First-principles data

r²SCAN+SOC run on In3GaN4 (space group Cm), substitutional cadmium impurity at the gallium site, +1.2% in-plane biaxial strain, (001)-oriented (hexagonal parent {10-11}), doping level 1 in 4 (remark: doubtful: it includes the strain energy of another functional's geometry) finished: energy of substitution = 2.80 eV
rev-vdW-DF2 run on orthorhombic GeSe, two-dimensional structure, layer count 2 (remark: doubtful) finished: cleaving energy = 0.47 J/m²
rev-vdW-DF2 run on hexagonal GeSb4Te7 (space group P-3m1), Pb substituting for Sb (site 2 of 2), 1 in 12 finished: lattice parameter a = 4.295 Å, lattice parameter c = 23.78 Å, doped-site bond distance d_avg, averaged over the 6 nearest neighbours = 3.209 Å, relative change in volume per atom = 0.060 %
PBE run on (111) L12 NbZn3 surface (space group Pm-3m), t_film = 9.1 Å finished: specific surface energy = 1.81 J/m²
PBEsol run on InGaAlAs3 (space group Imm2), (100) surface, 6.2 Å film finished: specific surface energy = 0.71 J/m²
PW91 run on L10 MnGa (space group P4/mmm) finished: net magnetic moment μ = 1.17 μB per atom
PBE run on (11-20) Si2CGe surface (space group R3m), t_film = 6.9 Å finished: specific surface energy = 0.53 J/m²
HSE06 run on Cd2Sn2GeO8 (space group P-1), substitutional vanadium impurity at the tin site, site fraction 1/4 (remark: doubtful) finished: calculated largest gap near EF = 2.629 eV